Calculated properties

Crystal & Space group & System & Theory & Remark & Top optical phonon [cm-1] \\
\hline
ZrHfNiSi3 & Amm2 & - & PBEsol & without LO-TO splitting & 377 \\
Zn2SnSiAs3P & P1 & - & r2SCAN & without LO-TO splitting & 434 \\
Ta2W3Ru4 & P-3m1 & - & MACE-MPA-0 (machine-learned potential) & without LO-TO splitting & 177 \\
Gd2In & P6_3/mmc & - & SevenNet-l3i5 (machine-learned potential) & without LO-TO splitting & 113 \\
B-Ta2O5 & - & 9 GPa & r2SCAN & without LO-TO splitting & 979 \\
LuInF4 & C2/c & - & PBEsol & without LO-TO splitting & 544 \\
GeSi8C & R3m & +1% biaxial strain in the (10-10) plane & r2SCAN & without LO-TO splitting & 725 \\
ZrOHI & R-3m & at the lattice parameters of ThOHI & HSE06+D3(BJ) & without LO-TO splitting & 900 \\
3R-ScCuO2 & - & - & r2SCAN & without LO-TO splitting & 701 \\
SrClBr & R-3m & +1% biaxial strain parallel to (11-20) & PBEsol & without LO-TO splitting & 171 \\
AgAlSnS4 & I-4 & - & HSE06 & without LO-TO splitting & 450 \\
GaAl4AsSb4 & R3m & +1.5% biaxial strain in the (0001) plane & PET-MAD-S 1.6 (machine-learned potential) & without LO-TO splitting & 354 \\
ZnIn2S2Se2 & P1 & 2 GPa & PET-OMat-S+D3(BJ) (machine-learned potential) & without LO-TO splitting & 318 \\
InGa4PBi4 & R3m & - & r2SCAN & without LO-TO splitting & 301 \\
Rb2ZnF4 & I4/mmm & at the lattice parameters of Rb2CdF4 & AM05 & without LO-TO splitting & 391 \\
In2AlAsSb2 & P3m1 & +2% biaxial strain in the (0001) plane & N12 & without LO-TO splitting & 351 \\